First-principles data

According to r2SCAN+rVV10, the reaction O-H* + SiHCl3 → O-SiHCl2* + HCl (first ligand exchange) on amorphous InGaZnO4 with 6.9 OH per nm² (1.16 nm² cell) (remark: includes a rearrangement of the surface; one patch of a glass that a learned potential made; other bonds change too) has a ΔE_ZPE for reactant adsorption before reaction of 0.03 eV.
According to r2SCAN+rVV10, the reaction O-H* + HfCl4 → O-HfCl3* + HCl (first ligand exchange) on hydroxylated monoclinic ZrO2(-111), with 2.3 terminal OH, 2.3 bridging OH and 2.3 H2O per nm² (1.33 nm² cell) (remark: includes a rearrangement of the surface; other bonds change too) has a ΔE_ZPE for reactant adsorption before reaction of 0.03 eV.
According to r2SCAN+rVV10, the reaction O-SiH(NMe2)2* + NH2 → O-Si(NMe2)2* + NH3 (hydrogen abstraction by a radical; following O-H* + SiH(NMe2)3 → O-SiH(NMe2)2* + HNMe2; the grafted Si is bonded to one O of the surface) on α-cristobalite SiO2(101) surface with 4.9 single silanol groups/nm² (1.63 nm² cell) (remark: no other adsorption site was searched) has a ΔE_ZPE for reactant adsorption before reaction of 0.09 eV.
According to r2SCAN+rVV10, the etch step (*C)SiH3 + H(g) → *C• + SiH4(g) (H• breaking the last Si-C back bond, from the Si side; once the site has reacted with 2 H2) on (0001) face of 4H-SiC with one hydrogen atom bonded to every surface silicon atom (0.98 nm² cell) (remark: on the hexagonally stacked one of this polytype's two terraces) has a ΔZPE_ads (before reaction) of 0.01 eV.
At the r2SCAN+rVV10 level, the reaction N-H* + BCl3 → N-BCl2* + HCl (first ligand exchange) on β-Si3N4(0001) surface with 6.0 NH2/nm² and 6.0 NH/nm² (1.50 nm² cell) shows a ΔE_ZPE of adsorption, prior to reaction of 0.09 eV and a zero-point vibrational energy (ZPVE) correction to the reaction energy between separated reactants and separated products of -0.09 eV.
At the r2SCAN+rVV10 level, the etch step (*Si)2(*SiF)Si• + Cl2(g) → (*Si)2(*SiF)SiCl + Cl(g) (the dangling bond taking Cl from Cl2) on Si(100)-(2×1), with one F on each dimer atom (1.18 nm² cell) (remark: without the halogen atom's spin-orbit coupling) shows a zero-point vibrational energy correction to the adsorption energy before reaction of 0.02 eV.
According to r2SCAN+rVV10, the etch step *HfCl + HCl(g) → *HfCl-Cl + H (on 1 O) (HCl splitting its H-Cl bond; once the site has reacted with 1 HCl) on clean monoclinic HfO2(-111) surface (1.31 nm² cell) has a zero-point vibrational energy correction to the adsorption energy before reaction of 0.03 eV.
At the r2SCAN+rVV10 level, the reaction Zn(CH3)2(g) → ZnCH3* + CH3* (dissociative adsorption; ZnCH3 goes to the As atom and CH3 to the Ga atom) at a threefold atom at the trench's edge and the dimer atom that it bears (bare Ga and bare As) on clean GaAs(001)-(2×4)β2 (2.55 nm² cell) shows a ΔE_ZPE of adsorption, prior to reaction of 0.02 eV and a change in zero-point energy from the separated reactants to the product of 0.05 eV.